Calculated properties

NH2NH on Cp-precovered Mo(110) (1.7 Cp/nm²), supercell area of 1.75 nm²; rev-vdW-DF2; shortest adsorbate-to-substrate N–Mo bond distance 2.17 Å; intra-adsorbate N–H bond length 1.03 Å; r(N–N) within the adsorbate 1.46 Å
gas-phase reaction Cu(OEt) → CuH + MeCHO; PBE0-D3(BJ) (remark: not checked against measurements); ΔrH(298 K) 54.9 kJ/mol; reaction entropy change at 298 K, 1 bar 139 J/(mol K)
the gas-phase ion-pair formation e⁻ + SiH2I → SiH2⁺ + I⁻ + e⁻; CCSD(T)//ωB97X-D3(BJ) (remark: not checked against measurements); thermodynamic energy threshold E_thr at 0 K 8.35 eV
clean Si-Co-Si trilayer-terminated CoSi2(111), surface Si atom (bonded to 3 Co and 3 Si, and to C of the adsorbate; level with the adsorbate-free surface's top heavy atom) beside intact adsorbed CH2, at a coverage of 0.91/nm²; r²SCAN on r²SCAN+rVV10 geometries; ground-state Bader charge of Si 1.16 e; q_Bader(Si) with the core hole (hole charge included) 0.18 e
Co-segregated Ru(0001)/TaN(0001) coincidence interface, with TaN in the WC prototype and N-terminated, area per solute 1.01 nm², supercell with 16:13 surface cells, rotation angle 13.9°, in-plane strains in TaN of 2.2% and 2.2%; r²SCAN (remark: this method missed its lab check; an idealized interface, with no sites tried inside the TaN; the fracture surfaces are metastable); Rice-Wang ΔW_sep per solute, solute retained on the cleaved Ru surface (< 0 embrittling) 0.24 eV; change in the Griffith work of interfacial separation due to the solute (solute on the Ru fracture surface) 0.04 J m⁻²
a-In-Zn-O (cation ratio In:Zn = 2:1), In atom (with a share of the trapped electrons; neighbours O at 2.16, 2.16 and 2.18 Å; nearest metal Zn at 2.70 Å; 1.69 Å from the defect) at an O vacancy (charge 0; the missing O was bonded to 2 In and 2 Zn; nearest metals In at 1.7 Å, Zn at 2.2 Å, In at 2.4 Å, Zn at 2.6 Å and Zn at 3.3 Å); HSE06 ΔSCF on r²SCAN geometries (remark: not checked against measurements; a learned potential made the glass); In 3d core-level shift (CLS) from the mean In binding energy in the pristine film -0.11 eV
dimerized Ge(100) (2×1) fully covered by OH/H pairs, one per dimer, with the OH groups in line along one side of the row, surface Ge atom (bonded to 4 Ge; 2.9 Å below the surface's top heavy atom; one of 8 alike); HSE06 ΔSCF on r²SCAN+rVV10 geometries (remark: a 3p hole stands in for the 3d one); EB(Ge 3d5/2) (E_vac = 0, calibrated to one experimental line) 33.89 eV; Ge 3d5/2 core-level shift with respect to the substrate line -0.06 eV
(100)-(2×1) Si0.5Ge0.5 with one Cl on each dimer atom, etch step (*Ge)(*GeCl)(*Si)SiCl + HCl(g) → (*Ge)(*Si)SiCl2 + *GeHCl (HCl breaking the Si-Ge dimer bond), 1.22 nm² supercell; transition-state theory on HSE06-D3(BJ)//r²SCAN+rVV10 (remark: r2SCAN+rVV10 missed its lab check on barriers; one random arrangement of the alloy); log10 of the reaction rate per free site (s⁻¹) from the gas at 1 Torr and 25 °C -23.1; log10 of the reaction rate per free site (s⁻¹) from the gas at 1 Torr and 250 °C -11.9; log10 of the reaction rate per free site (s⁻¹) from the gas at 1 Torr and 600 °C -5.8; log10 of the rate coefficient in s⁻¹ for crossing the activation barrier from the adsorbed state, 25 °C -16.8; log10 of the rate coefficient in s⁻¹ for crossing the activation barrier from the adsorbed state, 250 °C -4.6
orthorhombic Hf0.5Zr0.5O2(100) on amorphous SiO2, Hf atom (bonded to 7 O at 1.93 to 2.26 Å; 2.7 Å from the defect's centre; 1.3 Å into the orthorhombic Hf0.5Zr0.5O2 from the interface) at interstitial H (charge +1; 4.0 Å into the orthorhombic Hf0.5Zr0.5O2 from the interface) in a stack; HSE (remark: one small model of the interface; the alloy is an ordered stand-in); IAO partial charge on Hf in the ground state 1.55 e
initially clean InP(110) with 6.1 adsorbed HF molecules per nm², removal of one surface atom as PF3(g), 1.47 nm² supercell; rev-vdW-DF2//r²SCAN+rVV10 (remark: not checked against measurements; an upper bound); removal energy at the easiest site found, with any ligands taken from the surface 1.73 eV
transfer of one hydrogen atom from adsorbed CH2CHC to the Mo/N-terminated β-Mo2N(001) surface to leave adsorbed CHCHC; rev-vdW-DF2; dTS(C-H), breaking bond 1.53 Å; abs(ν_imag) at the TS, rigid slab 1106 cm-1; net Bader charge on the adsorbate in the activated complex -1.30 e; ZPE difference between transition state and initial state -0.17 eV
CH3NC(CH3)NC* + O* → CH2NC(CH3)NC* + OH* on Rh(111); harmonic transition-state theory on rev-vdW-DF2 (remark: this method missed its lab check on barriers); log10(kf/s⁻¹) at 200 °C, per site at unit coverages 0.1; log10(kf/s⁻¹) at 300 °C, per site at unit coverages 2.3; log10(kf/s⁻¹) at 400 °C, per site at unit coverages 3.8; log₁₀(k_−1/s⁻¹), reverse step, per site with θ = 1 for each reacting adsorbate, T = 300 °C 3.0
Ru(0001), with a quarter layer of O in hcp hollows (2×2), surface Ru atom (bonded to H and 9 Ru; 1.2 Å below the adsorbate-free surface's top heavy atom) beside intact adsorbed trimethyl(pyrrolidino)silane, coverage 0.99 per nm²; r²SCAN+rVV10; internuclear distance of the ruthenium-hydrogen bond 1.94 Å; minimum bond distance r_min(Ru–Ru) 2.57 Å; largest bond length d(Ru–Ru) 2.72 Å
single gas-phase pair of neutral O and Kr atoms, lowest electronic state found, positive when Kr carries the partial positive charge; scalar-relativistic r²SCAN; dipole moment at R = 0.15 Å 0.11 D; dipole moment at R = 0.2 Å -0.10 D; dipole moment at R = 0.25 Å -0.58 D; dipole moment at R = 0.3 Å -2.47 D; dipole moment at R = 0.35 Å -1.39 D; dipole moment at R = 0.4 Å -0.33 D
intermetallic LuPtGa (#62), after r2SCAN structural relaxation, unit cell with b < a < c; r²SCAN with spin–orbit coupling; a-axis ρ₀λ figure of merit in the constant-mean-free-path approximation 11.6 ×10⁻¹⁶ Ω m²; product of bulk resistivity and electron mean free path for current along b, with constant mean free path 14.4 ×10⁻¹⁶ Ω m²; product of bulk resistivity and electron mean free path for current along c, with constant mean free path 29.1 ×10⁻¹⁶ Ω m²; resistivity times electron mean free path (same λ for all states, from the directional mean of the conductivity) 15.8 ×10⁻¹⁶ Ω m²
Lu-doped anatase TiO2 with 2 Lu substituting for Ti and 1 oxygen vacancy per 12 formula units, stress-free P1 structure, lowest-energy arrangement identified, parent anatase axes, a ≤ b; PBEsol on r²SCAN+rVV10 geometries (remark: not checked against measurements); avg. O Born effective charge (BEC, aa component) -3.00 e; average Born dynamical charge of O along b -2.65 e; mean Born effective charge Z*cc of O -2.66 e